Calculated properties

Q: What does hybrid DFT (HSE06) give for an O atom (bonded to 3 Hf at 2.04 to 2.12 Å; 1.3 Å from the defect's centre; 5.4 Å into the amorphous HfO2 from the interface) at an O vacancy (charge +2; 5.5 Å into the amorphous HfO2 from the interface) in a stack of amorphous HfO2 on amorphous In3GaZn2O8 (remark: one small model of the interface; includes a wider rearrangement of the stack; atoms move off their sites)?
A: The intrinsic-atomic-orbital (IAO) charge of O (ground state) is -0.77 e.

Q: What does LAK on r2SCAN geometries give for an O atom (bonded to 3 Ga; 3.53 Å from the defect) (the higher in coupling of 2 such) at interstitial H (charge -1; as a hydroxyl; nearest metals Ga at 2.4 Å, Ga at 2.6 Å, Ga at 2.7 Å, Zn at 3.0 Å and Ga at 3.2 Å) in amorphous Ga-Zn oxide (Ga:Zn = 5:1) (remark: such values missed their lab check; a learned potential made the glass; metals trap two of the electrons)?
A: The quadrupole coupling C_Q of ¹⁷O is 6.23 MHz.

Q: What does rev-vdW-DF2 give for CH2 adsorbed on Co/Si-terminated CoSi(100) precovered with 6.8 CH3 per nm² (1.17 nm² cell) (remark: the layer rearranges into a higher form than its reference, and a lower one may exist)?
A: The net Bader charge on the adsorbate is -0.92 e, the work function change on adsorption is 0.22 eV and the highest harmonic wavenumber of the adsorbate is 3031 cm-1.

Q: What does DFT (r2SCAN) give for diamond-cubic Si (Fd-3m) with 3.12% of its atoms replaced by Se (1.5×10²¹ cm⁻³) (periodic neutral impurities, r2SCAN lattice of the undoped host, spin-orbit coupling neglected) (remark: not checked against measurements; its carriers are neither clearly free nor bound)?
A: The calculated mean energy of the impurity band in the gap (above the valence band edge) is 0.91 eV, the calculated bottom of the impurity band in the gap (above the valence band edge) is 0.33 eV, the calculated top of the impurity band in the gap (above the valence band edge) is 1.15 eV, the filling of the impurity band in the gap is 94 %, the share on Se of the impurity band in the gap is 14 % and the share on Se's neighbors of the impurity band in the gap is 37 %.

Q: What does LC-ωPBE-D3(BJ)/SMD//B3LYP-D4 with no outer waters give for the aqueous conversion of [SnI(H2O)5]⁺ (pentagonal pyramidal, singlet) to [SnI(H2O)3]⁺ (seesaw, singlet) (reaction balanced with liquid water) (remark: not checked against measurements; a structure keeps a stray imaginary mode)?
A: The standard Gibbs energy change at 25 °C is -23.0 kJ/mol.

Task: estimate the ωB97M-V/SMD//B3LYP-D4 result for Si(OH)$_3$–N(CH$_3$)SiH$_3$ + H2O (aqueous Si–N cleavage, SiCN cluster model) (microsolvated by 3 additional waters, in pure water, associative channel) (remark: this method missed its lab check; in ωB97M-V/SMD it lies below a neighboring minimum, so is no barrier from that side).
Answer: Gibbs energy of the first transition state relative to the separated reactants (Si-O forms, 25 °C) 74.4 kJ/mol

Task: estimate the ωB97M-V/SMD//B3LYP-D4 result for the Si–F bond-breaking reaction of Si(OH)$_3$-F with water in the aqueous phase (microsolvated by 6 additional waters, in pure water, associative channel) (remark: this method missed its lab check; in ωB97M-V/SMD it lies below a neighboring minimum, so is no barrier from that side).
Answer: Gibbs energy of the second transition state relative to the separated reactants (H transfer, 25 °C) 39.4 kJ/mol

Task: estimate the HSE06 ΔSCF on r2SCAN+rVV10 geometries result for an O atom (bonded to 2 H, and to Hf of the surface; donating an H bond to O) of intact adsorbed H2O on aminated monoclinic HfO2(001), with 3.8 bridging NH2 and 3.8 bridging OH per nm² (coverage 0.95 per nm²) (remark: its lab check passed, but had no case like this; the surface is metastable, as it has a lower form; at best metastable, as a reacted form is lower).
Answer: core-level O 1s binding energy (from the vacuum level of the adsorbate-free surface, calibrated to one measured line) 538.64 eV and core-level O 1s binding-energy shift (relative to the substrate's own line) 3.95 eV

Q: What does PBEsol ΔSCF on r2SCAN+rVV10 geometries give for an N atom (bonded to 2 C, and to La of the surface) of intact adsorbed pyridine on hydroxyl-covered hexagonal La$_2$O$_3$(0001) bearing 10.0 OH groups per square nanometer (adsorbed at a surface density of 0.83 × 10¹⁴ per cm²) (remark: not checked against measurements; one of several forms of this termination; the surface is metastable, as it has a lower form; a little less sure, as it converged slowly)?
A: The core-level N 1s binding-energy shift (relative to N bonded to 2 C in gaseous pyridine) is -0.90 eV.

Q: What does hybrid DFT (HSE06) give for a pair made of a P-for-Si substitution and a Si vacancy in zircon-type HfSiO$_4$ (charge 0, spin 1/2, about C1 symmetry, nucleus: Si with 4 O at 1.62 to 1.63 Å, 2.9 Å from the atom with the most spin) (remark: the isotropic part lacks core polarization)?
A: The principal ²⁹Si hyperfine value (smallest in size) is 0.31 MHz, the principal ²⁹Si hyperfine value (middle in size) is 0.34 MHz and the principal ²⁹Si hyperfine value (largest in size) is -1.19 MHz.

Task: estimate the DFT (r2SCAN) result for a pair made of a B-for-Si substitution and a B-for-Si substitution in β-SiC (3C polytype, charge -1, Cs symmetry, local vibrational mode: the 4th highest of 4, in a phonon gap) (remark: its lab check passed, but had no case like this).
Answer: harmonic wavenumber 672 cm-1 and harmonic wavenumber (¹⁰B in place of ¹¹B at both of the defect's B) 679 cm-1

Task: estimate the HISS result for O-site F in amorphous In-Ga mixed oxide ([In]:[Ga] = 3:1) (O site, first coordination shell in the undefected structure: 2 Ga (1.93, 1.93 Å) + 1 In (2.13 Å)) (remark: a learned potential made the glass; not checked against measurements; one site in one model).
Answer: Fermi level, counted upwards from the conduction band minimum, at which the ion takes two electrons and parts into a neutral O vacancy and a distant ion (charge +1) 0.40 eV

Q: What does DFT-PBEsol give for 6-atom Nb cluster on the Ta(110) surface (lowest-energy geometry found, no chemical reaction with the support) (remark: the same calculation in r2SCAN+rVV10 missed its lab check)?
A: The binding energy per atom against isolated adatoms (positive if bound) is 0.77 eV, the energy to detach one atom as an isolated adatom is 0.98 eV, the energy per atom relative to the bulk metal is 0.43 eV, the energy to split into adsorbed clusters of 4 and 2 atoms is 1.09 eV and the energy to split into adsorbed clusters of 3 and 3 atoms is 1.23 eV.

Q: What does TASK on r2SCAN geometries give for heavily silicon-doped BAs (F-43m, 2.3×10²¹ dopant atoms/cm³ on 6.25% of the boron sites) (periodic neutral impurities, r2SCAN lattice of the undoped host, spin-orbit coupling neglected) (remark: the same calculation in HSE06 missed its lab check)?
A: The optical effective mass (undoped host with as many electrons in rigid bands) is 0.388 m_e and the unscreened plasma energy (undoped host with as many electrons in rigid bands) is 2.85 eV.

Task: estimate the r2SCAN with half a core hole result for an O atom (neighbours Ga at 1.89 Å (which has 4 O), Zn at 2.00 Å (2 O), Zn at 2.13 Å (4 O), In at 2.21 Å (5 O); 2.5 Å from the defect) at an O vacancy (charge 0; the missing O was bonded to 2 In and 1 Zn; nearest metals Zn at 1.6 Å, In at 1.9 Å, In at 2.5 Å, Ga at 3.0 Å and Ga at 3.5 Å) in low-density a-InGaZnO$_4$ model with ρ = 4.75 g·cm⁻³ (spectrum broadened by 1 eV, photon energies calibrated using the experimental ZnO peak) (remark: not checked against measurements; a learned potential made the glass).
Answer: peak cross-section of the O K-edge absorption (1st of 2 peaks) 0.85 Mb and peak cross-section of the O K-edge absorption (2nd of 2 peaks) 1.39 Mb

Task: estimate the HSE06 on r2SCAN geometries result for an H atom (of a hydroxyl; nearest O at 1.023 and 3.11 Å; its O has Zn at 1.95 Å (which has 4 O), Zn at 1.99 Å (4 O), Zn at 2.10 Å (4 O); H at 1.264 Å) at two interstitial H from a split H2 (charge 0; as one H on metal and a hydroxyl; the metals nearest to either H are In at 1.9 Å, Zn at 2.4 Å, Zn at 2.4 Å, Zn at 2.5 Å and Zn at 2.5 Å) in amorphous In-Ga-Zn oxide (In:Ga:Zn = 2:1:2) (remark: such values missed their lab check, which had only other elements; a learned potential made the glass).
Answer: quadrupole coupling C_Q of ²H 0.163 MHz and field-gradient asymmetry η 0.05